Calculated properties

[r2SCAN] an extra Ge atom in amorphous Ta3N5, charge +4, mean over cells (remark: a learned potential made the glass): Bader charge of Ge (at the start of migration) = 2.14 e, net spin moment (at the start of migration) = 0.0 μB, distance from Ge to its nearest atom (at the start of migration) = 1.82 Å, strain energy of the glass (at the start of migration) = 5.64 eV